DFT results

underdense amorphous InGaZnO₄ of density 4.75 g/cm³, O atom (bonded to 2 In and 1 Ga; 3.18 Å from the defect) at interstitial H (charge +1; as a hydroxyl; nearest metals In at 2.6 Å, In at 2.6 Å, In at 3.0 Å, Ga at 3.0 Å and Zn at 3.3 Å)
functional: LAK on r2SCAN geometries
remark: such values missed their lab check; a learned potential made the glass; the sign means little, as η is near 1
quadrupole coupling C_Q of ¹⁷O: -5.13 MHz